Computed values

Mg solute at a Σ17 [001](410) symmetric tilt GB in fcc Cu (solute coverage of one atom per 0.79 nm²) was studied in RPBE (remark: only its sign in r2SCAN was checked against measurements), where its Rice-Wang strengthening energy per solute atom (positive = strengthening, negative = embrittling), solute in its most stable site on either fracture surface equals 0.31 eV.
Within DFT-PBEsol, bcc Mo Σ3 (112)[1-10] symmetric tilt grain boundary containing S solute (solute coverage of one atom per 0.73 nm²) (remark: only its sign in r2SCAN was checked against measurements) is found to have a Rice-Wang strengthening energy per solute atom (positive = strengthening, negative = embrittling), solute in its most stable site on either fracture surface of -3.33 eV.
Sn at the Σ11 (113)[1-10] symmetric tilt grain boundary of fcc Rh (solute coverage of one atom per 0.84 nm²) was studied in DFT-r2SCAN (remark: only its sign was checked against measurements), where its Rice-Wang strengthening energy per solute atom (positive = strengthening, negative = embrittling), solute in its most stable site on either fracture surface equals -1.33 eV and its W_sep(segregated) − W_sep(clean), solute at the lowest-energy site on either fracture surface equals -0.25 J/m².